Calculated properties

We ran GGA-PBE on substitutional As on the Ge site (As_Ge) (next to 1 Ge and 3 Sn) in rhombohedral ordered Sn₀.₂₅Ge₀.₇₅ in R3m (site fraction 1/21) and found that its substitution energy is 0.06 eV.
When a two-dimensional (2D) nanosheet of WSeTe is calculated with DFT-LDA (remark: doubtful), the VBM depth below vacuum is 4.90 eV.
When a two-dimensional (2D) nanosheet of rhombohedral LaI₃ in R3̄ (2 layers thick) is calculated with vdW-DF-cx, the VBM depth below vacuum is 6.69 eV.
We ran r2SCAN meta-GGA on a neutral Zn vacancy (V_Zn) (site 2 of 2) in orthorhombic ordered Mg₀.₂₅Zn₀.₇₅O in Pmm2 (supercell size: 32 atoms) and found that its total magnetic moment per cell is 2 μ_B and its maximum local spin moment is 0.283 μ_B.